Calculated properties

With r2SCAN meta-GGA, we obtain for Mg₂Rh₂Ga₃ [C2/m] a ħω_p (intraband, unscreened) of 4.66 eV, a lowest principal unscreened plasma frequency of 3.59 eV, an energy of the lowest-lying plasmon of 16.00 eV, a plasmonic figure of merit −ε′/ε″ at 633 nm of 0.03, a solar absorptance α_s (opaque) of 40 % and a T_lum (film thickness 10 nm) of 29 %. With r2SCAN meta-GGA, we obtain for NiPt₅Ag₂ [I4/mmm] a ħω_p (intraband, unscreened) of 4.82 eV, a lowest principal unscreened plasma frequency of 3.54 eV, a plasmonic figure of merit −ε′/ε″ at 633 nm of 0.69, a solar absorptance α_s (opaque) of 28 %, a T_lum (film thickness 10 nm) of 19 % and a spectral extent of optical hyperbolicity of 0.00 eV.